| crystal | space group | case | theory | remark | result |
|---|---|---|---|---|---|
| Mg2GePBr3 | P4/mmm | on the lattice of Mg2SnPBr3 | LAK | doubtful | electronic DOS in a window of about ±0.2 eV centered on the Fermi energy 0.081 states/eV per atom |
| TiSi₅N₈ | I4̄ | - | MACE-MPA-0 (machine-learned potential) | without LO-TO splitting | top zone-centre optical mode 827 cm^-1 |
| Na2TaNbO6 | R3 | -3% biaxial strain in the (0001) plane | HSE06@PBE | - | calculated band gap 4.82 eV |
| aluminum nitride (AlN) | - | 2D form | revPBE+D3(BJ) | - | electron effective mass 0.48 m_e |